1. full-Heusler Ba₂AuSb, +4.5% biaxial strain in the (001) plane: PBEsol on HSE06 bands + SOC spherically averaged electron mobility μ_n (300 K) 239.2 cm² V⁻¹ s⁻¹, average electron mobility μ_e parallel to the strain plane at room temperature 290.4 cm² V⁻¹ s⁻¹, electron mobility perpendicular to the strained plane at room temperature 136.6 cm² V⁻¹ s⁻¹, μ_p at room temperature (isotropic average) 63.61 cm² V⁻¹ s⁻¹, mean μ_p within the strained plane at room temperature 38.77 cm² V⁻¹ s⁻¹, hole mobility perpendicular to the strained plane at room temperature 113.3 cm² V⁻¹ s⁻¹
2. cubic aluminum phosphide, -0.8% biaxial strain in the (111) plane: PBEsol on HSE06 bands + SOC spherically averaged electron mobility μ_n (300 K) 571.0 cm² V⁻¹ s⁻¹, average electron mobility μ_e parallel to the strain plane at room temperature 550.6 cm² V⁻¹ s⁻¹, electron mobility perpendicular to the strained plane at room temperature 611.7 cm² V⁻¹ s⁻¹, μ_p at room temperature (isotropic average) 131.4 cm² V⁻¹ s⁻¹, mean μ_p within the strained plane at room temperature 170.5 cm² V⁻¹ s⁻¹, hole mobility perpendicular to the strained plane at room temperature 53.24 cm² V⁻¹ s⁻¹ [measured: unstrained AlP (zincblende, F-43m): electron mobility = 80 cm²/(V s) (300 K, intrinsic)]
3. InGaAl₂N₄ (C2/m), at 2.5 GPa: PBEsol on HSE06 bands + SOC spherically averaged electron mobility μ_n (300 K) 316.9 cm² V⁻¹ s⁻¹
4. Sc₂CS (R3m), -1% biaxial strain in the (0001) plane: PBEsol on HSE06 bands + SOC (remark: doubtful) spherically averaged electron mobility μ_n (300 K) 484.3 cm² V⁻¹ s⁻¹, average electron mobility μ_e parallel to the strain plane at room temperature 607.8 cm² V⁻¹ s⁻¹, μ_p at room temperature (isotropic average) 184.0 cm² V⁻¹ s⁻¹, mean μ_p within the strained plane at room temperature 209.2 cm² V⁻¹ s⁻¹, hole mobility perpendicular to the strained plane at room temperature 133.6 cm² V⁻¹ s⁻¹
5. ScInY₂N₄ (Cm): PBEsol on HSE06 bands + SOC spherically averaged electron mobility μ_n (300 K) 216.2 cm² V⁻¹ s⁻¹, μ_p at room temperature (isotropic average) 52.67 cm² V⁻¹ s⁻¹
6. MgScNO (P4/mmm): PBEsol on HSE06 bands + SOC (remark: doubtful) spherically averaged electron mobility μ_n (300 K) 477.8 cm² V⁻¹ s⁻¹, μ_e in the basal plane at room temperature 692.9 cm² V⁻¹ s⁻¹, electron mobility along the c axis at room temperature 47.60 cm² V⁻¹ s⁻¹, electron mobility μ_e in the loading direction at room temperature 47.60 cm² V⁻¹ s⁻¹, average electron mobility perpendicular to the stress at room temperature 692.9 cm² V⁻¹ s⁻¹, μ_p at room temperature (isotropic average) 302.9 cm² V⁻¹ s⁻¹
7. MgZn₃O₄ (I-42m), -0.5% uniaxial strain along [100]: PBEsol on HSE06 bands + SOC spherically averaged electron mobility μ_n (300 K) 214.9 cm² V⁻¹ s⁻¹, electron mobility μ_e in the loading direction at room temperature 216.5 cm² V⁻¹ s⁻¹, average electron mobility perpendicular to the stress at room temperature 214.1 cm² V⁻¹ s⁻¹
8. ZnTe (zinc telluride), -1.2% uniaxial strain along [110]: PBEsol on HSE06 bands + SOC spherically averaged electron mobility μ_n (300 K) 1259 cm² V⁻¹ s⁻¹, electron mobility μ_e in the loading direction at room temperature 1242 cm² V⁻¹ s⁻¹, average electron mobility perpendicular to the stress at room temperature 1267 cm² V⁻¹ s⁻¹, μ_p at room temperature (isotropic average) 181.7 cm² V⁻¹ s⁻¹, 300 K mobility of holes in the loading direction 273.7 cm² V⁻¹ s⁻¹, average hole mobility perpendicular to the stress at room temperature 135.7 cm² V⁻¹ s⁻¹ [measured: unstrained ZnTe (F-43m): hole mobility = 100 cm²/(V s) (298 K); unstrained ZnTe (sphalerite, F-43m): electron mobility = 340 cm²/(V s) (298 K)]
9. wurtzite GaP (P63mc): PBEsol on HSE06 bands + SOC spherically averaged electron mobility μ_n (300 K) 188.9 cm² V⁻¹ s⁻¹, μ_e in the basal plane at room temperature 206.2 cm² V⁻¹ s⁻¹, electron mobility along the c axis at room temperature 154.5 cm² V⁻¹ s⁻¹, average electron mobility μ_e parallel to the strain plane at room temperature 180.3 cm² V⁻¹ s⁻¹, electron mobility perpendicular to the strained plane at room temperature 206.1 cm² V⁻¹ s⁻¹, μ_p at room temperature (isotropic average) 238.5 cm² V⁻¹ s⁻¹ [measured: GaP (F-43m): electron mobility = 160 cm²/(V s) (low-field); GaP (sphalerite, F-43m): hole mobility = 150 cm²/(V s) (293 K); GaP (zincblende, F-43m): electron mobility = 150 cm²/(V s) (300 K), electron mobility = 160 cm²/(V s) (300 K, donor density about 1e17 cm-3)]
10. wurtzite silicon carbide, -1.5% uniaxial strain along [0001]: PBEsol on HSE06 bands + SOC spherically averaged electron mobility μ_n (300 K) 1624 cm² V⁻¹ s⁻¹, electron mobility μ_e in the loading direction at room temperature 2073 cm² V⁻¹ s⁻¹, average electron mobility perpendicular to the stress at room temperature 1399 cm² V⁻¹ s⁻¹, μ_p at room temperature (isotropic average) 202.2 cm² V⁻¹ s⁻¹, 300 K mobility of holes in the loading direction 343.3 cm² V⁻¹ s⁻¹, average hole mobility perpendicular to the stress at room temperature 131.7 cm² V⁻¹ s⁻¹ [measured: unstrained SiC (4H, P63mc): electron mobility = 1000 cm²/(V s) (bulk mobility), hole mobility = 115 cm²/(V s)]
11. B₂PAs (I-42d), +1.6% biaxial strain in the (100) plane: PBEsol on HSE06 bands + SOC spherically averaged electron mobility μ_n (300 K) 2047 cm² V⁻¹ s⁻¹, average electron mobility μ_e parallel to the strain plane at room temperature 2846 cm² V⁻¹ s⁻¹, electron mobility perpendicular to the strained plane at room temperature 448.7 cm² V⁻¹ s⁻¹, μ_p at room temperature (isotropic average) 4558 cm² V⁻¹ s⁻¹, mean μ_p within the strained plane at room temperature 4944 cm² V⁻¹ s⁻¹, hole mobility perpendicular to the strained plane at room temperature 3784 cm² V⁻¹ s⁻¹
12. AlN (Fm-3m): PBEsol on HSE06 bands + SOC spherically averaged electron mobility μ_n (300 K) 812.8 cm² V⁻¹ s⁻¹, average electron mobility μ_e parallel to the strain plane at room temperature 812.8 cm² V⁻¹ s⁻¹, electron mobility perpendicular to the strained plane at room temperature 812.8 cm² V⁻¹ s⁻¹, μ_p at room temperature (isotropic average) 70.92 cm² V⁻¹ s⁻¹, mean μ_p within the strained plane at room temperature 70.92 cm² V⁻¹ s⁻¹, hole mobility perpendicular to the strained plane at room temperature 70.92 cm² V⁻¹ s⁻¹ [measured: AlN (P63mc): electron mobility = 426 cm²/(V s); AlN (wurtzite, P63mc): hole mobility = 14 cm²/(V s) (highest value)]